Computed values

At the MS2 level, ordered Ta<sub>0.5</sub>Nb<sub>0.5</sub>S<sub>2</sub> (I4<sub>1</sub>md, No. 109) shows a near-Fermi-level density of states (DOS, window half-width ≈ 0.4 eV) of 0.517 states/eV per atom.
According to HSE06, LaNiPt<sub>3</sub>Ga<sub>6</sub> (P-6m2, No. 187) (remark: doubtful) has a formation energy referenced to the P-6m2 phases of LaPt<sub>4</sub>Ga<sub>6</sub> and LaNi<sub>4</sub>Ga<sub>6</sub> of -2.484 meV/atom.
According to BEEF-vdW, Ta3Pd7Au2 (I4/mmm) has a near-Fermi-level density of states (DOS, window half-width ≈ 0.4 eV) of 0.501 states/eV per atom.
According to MACE-MPA-0 (machine-learned potential), Ir substituting for Hf in cubic Hf3N4 (I-43d) (1 in 12) has a substitutional energy of 6.63 eV.
At the HSE06 level, the V<sub>Al</sub><sup>0</sup> defect (next to 10 Al and 2 Cr) in CrAl<sub>8</sub> (I4/mmm, No. 139) (27-atom cell) shows a near-Fermi-level density of states (DOS, window half-width ≈ 0.4 eV) of 0.374 states/eV per atom and a max. atomic spin moment m<sub>s</sub> of 3.591 μ_B.
According to HSE06, YSc<sub>2</sub>In<sub>2</sub>N<sub>5</sub> (C2/m, No. 12) has a computed band-gap energy of 2.52 eV.
At the PBEsol level, the V<sub>Ga</sub><sup>0</sup> defect (site 1 of 6) in ordered In<sub>0.25</sub>Ga<sub>0.75</sub>N (P3m1, No. 156) (48-atom cell) (remark: doubtful: the moment doesn't fit the electron count, so bands are partly filled on this k-mesh) shows a net spin magnetisation per cell of 2.756 μ_B and a max. atomic spin moment m<sub>s</sub> of 0.504 μ_B.
According to r2SCAN, MgLaPd<sub>2</sub> (R-3m, No. 166) has a near-Fermi-level density of states (DOS, window half-width ≈ 0.2 eV) of 0.422 states/eV per atom and a Fermi velocity averaged over the Fermi surface of 5.469 10⁵ m/s.
At the r²SCAN+D3(BJ)-ATM level, the V<sub>Cd</sub><sup>0</sup> defect (site 2 of 2) in Mg<sub>3</sub>Cd<sub>2</sub>Zn<sub>3</sub>O<sub>8</sub> (Pm, No. 6) (32-atom cell) shows a net spin magnetisation per cell of 2 μ_B and a max. atomic spin moment m<sub>s</sub> of 0.669 μ_B.
According to PBEsol, a (110) slab of TiMnFePt (F-43m, No. 216) (4.2 Å film) (remark: doubtful) has a surface energy per unit area of 2.15 J/m2.
According to r2SCAN, a (100) slab of LiGdO<sub>2</sub> (Pnma, No. 62) (11.3 Å film) has a total magnetic moment per atom of 1.75 Bohr magnetons per atom.
According to r2SCAN, a (010) slab of NiIn<sub>2</sub> (Fddd, No. 70) (7.0 Å film) has a surface energy per unit area of 0.84 J/m2.
At the PBEsol level, a (10-10) slab of Sr<sub>2</sub>NiCu (P6<sub>3</sub>/mmc, No. 194) (7.2 Å film) shows a surface energy per unit area of 0.85 J/m2.
At the PET-OMat-S (machine-learned potential) level, Co4RhNiAl6 (Imm2) shows a V/N of 12.0 Å3/atom.
At the r2SCAN level, FrNa<sub>2</sub>P (Pmmn, No. 59) shows a V/N of 32.7 Å3/atom.
At the PBEsol+U level, HoPdBi (F-43m) shows a computed band-gap energy of 0.00 eV.